Mg3Ir (P63/mmc) / r²SCAN / ρ_calc 5.98 g cm⁻³ / energy relative to competing phases 16 meV per atom / E_coh 3.40 eV atom⁻¹ / density of states at the Fermi energy 0.35 per eV per atom
CaLaCo4B4 (P4/mmm, no. 123) / r²SCAN / ρ_calc 5.95 g cm⁻³ / energy relative to competing phases 3 meV per atom / E_coh 5.36 eV atom⁻¹ / density of states at the Fermi energy 0.35 per eV per atom
WMo4Te4Se6 (Cm, no. 8) / r²SCAN / ρ_calc 7.15 g cm⁻³ / energy relative to competing phases 27 meV per atom / E_coh 4.17 eV atom⁻¹
LiIr2Al (Fm-3m) / r²SCAN / ρ_calc 13.68 g cm⁻³ / energy relative to competing phases 111 meV per atom / E_coh 5.44 eV atom⁻¹ / density of states at the Fermi energy 0.68 per eV per atom
Ho2ZnTiO6 (Pmc21, no. 26) / r²SCAN / ρ_calc 7.11 g cm⁻³ / energy relative to competing phases 18 meV per atom
RaPH (P4/nmm, no. 129) / r²SCAN / ρ_calc 5.99 g cm⁻³ / energy relative to competing phases 101 meV per atom / E_coh 3.11 eV atom⁻¹
Cs2TeSeS (Cc, no. 9) / r²SCAN+rVV10 / ρ_calc 4.52 g cm⁻³ / energy relative to competing phases 3 meV per atom / E_coh 3.01 eV atom⁻¹
M'-YTaO4 (P2/c) / r²SCAN / ρ_calc 7.53 g cm⁻³ / energy relative to competing phases -67 meV per atom / E_coh 7.47 eV atom⁻¹; vs lab value: YTaO4 (M' monoclinic, P2/c): density 7.55 g/cm³ (lightly doped phosphor)
SrGaF (Cmcm, no. 63) / r²SCAN / ρ_calc 4.48 g cm⁻³ / energy relative to competing phases 136 meV per atom / E_coh 4.12 eV atom⁻¹ / density of states at the Fermi energy 0.21 per eV per atom
cubic sodium antimonide / r²SCAN / ρ_calc 3.05 g cm⁻³ / energy relative to competing phases 23 meV per atom / E_coh 2.00 eV atom⁻¹; vs lab value: Na3Sb (hexagonal, P63/mmc): density 2.68 g/cm³ (calculated from X-ray cell)
Mg3CuIn2 (P4/mmm, no. 123) / r²SCAN / ρ_calc 5.03 g cm⁻³ / energy relative to competing phases 35 meV per atom / E_coh 2.40 eV atom⁻¹ / density of states at the Fermi energy 0.34 per eV per atom
CsInS2 (C2/c, no. 15) / r²SCAN+rVV10 / ρ_calc 3.87 g cm⁻³ / energy relative to competing phases 73 meV per atom / E_coh 3.53 eV atom⁻¹
CsBiF6 (R-3) / r²SCAN+rVV10 / ρ_calc 5.34 g cm⁻³ / energy relative to competing phases -123 meV per atom / E_coh 3.53 eV atom⁻¹
BaCa5I6F6 (Pmm2, no. 25) / vdW-DF3-opt2 / ρ_calc 4.55 g cm⁻³
SrHg2 (P6/mmm, no. 191) / r²SCAN+rVV10 / ρ_calc 9.75 g cm⁻³ / energy relative to competing phases -48 meV per atom / E_coh 1.71 eV atom⁻¹ / density of states at the Fermi energy 0.55 per eV per atom
AcAu2 (P6/mmm, no. 191) / r²SCAN / ρ_calc 13.04 g cm⁻³ / energy relative to competing phases -63 meV per atom / E_coh 4.38 eV atom⁻¹ / density of states at the Fermi energy 0.56 per eV per atom